Calculations on a Hg₂AsI(112̄0) slab in #160 (4.4 Å film) with DFT-LDA yield a surface energy σ of 0.2 J/m².
Calculations on the V_Ca⁰ defect in CaSc₂CO₂ in #139 (30-atom cell, from the pure elements) with DFT (PBE) yield an E_f of 2.9 eV.
Calculations on the (110) surface of LiH in Fm-3m (9.9 Å film) with PBE+D3 yield an electron affinity of 1.3 eV.
Calculations on the (0001) face of Hg₃Li intermetallic in #194 (7.2 Å film) with DFT (PBEsol) yield an electron work function of 3.9 eV.
With TASK, we obtain for lithium fluoride a computed width of the largest electronic gap close to E_F of 13.13 eV and a computed energy separation between the highest filled and lowest empty states of 13.13 eV. Measurements on it find a band gap of 13.6 eV (direct, at zone centre).
Calculations on Hf₆Co₃NiSi₆ (hafnium cobalt nickel silicide) in #8 with r²SCAN+rVV10 yield a cell volume per atom of 15 Å3/atom.
Calculations on titanium aluminide in #187 with r2SCAN meta-GGA yield an electronic density of states near the Fermi level (within about 0.4 eV) of 1.008 states/eV per atom.
Calculations on FeCo₇ intermetallic in #187 with DFT (PBEsol) yield a mass density of 9.288 g/cm3, a ⟨d_NN⟩ of 2.451 Å, a cell parameter a of 4.913 Å, a unit-cell edge length c of 4.005 Å, a mean bond length at the Co site for 12-fold coordination of 2.455 Å and a mean bond length at the Fe site for 12-fold coordination of 2.457 Å.
Calculations on an In₅N₂P₃(100) slab in #44 (5.8 Å film) with DFT (PBE) (remark: doubtful: it includes the strain energy of another functional's geometry) yield a surface energy σ of 0.7 J/m².
Calculations on half-Heusler NiMnSb in #216 with LDA (VWN) yield an electronic density of states near the Fermi level (within about 0.4 eV) of 0.321 states/eV per atom and a largest on-site spin moment of 3.516 μ_B. When it is measured, the ordered moment is 3.85 μB (half-Heusler, for Mn, spin moment only, XMCD sum rules).
With HSE06 hybrid DFT, we obtain for a BaPSe₃(010) slab in #14 (12.2 Å film) an electron work function of 4.5 eV.
With vdW-DF-cx, we obtain for the V_Fe⁰ defect in lithium iron nitride in #15 (24-atom cell) an electronic density of states near the Fermi level (within about 0.4 eV) of 0.339 states/eV per atom, a spin polarization near the Fermi level of 9.25 %, a total spin moment m_s of the cell of 5.468 μ_B and a largest on-site spin moment of 1.405 μ_B.